Computed values

- Zn2SSe [R3m], neutral Se vacancy, 28-atom cell: PBEsol average nearest-neighbor outward relaxation at the defect site -0.313 Å, maximum host-atom displacement 0.615 Å
- SnGe2 [C2/m]: PBEsol density of states within about 0.2 eV of the Fermi energy 0.049 states/eV per atom
- MgBrI [#156], two-dimensional (2D) nanosheet, 2-layer: PBE+D3(BJ) energy of cleavage 0.22 J m⁻²
- lithium niobite (LiNbO2), F-on-O substitution, 1 in every 16 substituted: r2SCAN (remark: doubtful) net spin magnetisation per cell 0.120 μ_B, maximum local spin moment 0.028 μ_B